Simulation summary

Q: What does PET-OMAD-S+D3(BJ) (machine-learned potential) give for 1T-HfS2 (P-3m1) (+1.12% shear strain between [1-100] and [11-20])?
A: The E_strained − E_unstrained is 0.442 meV per atom and the τ is 0.636 GPa.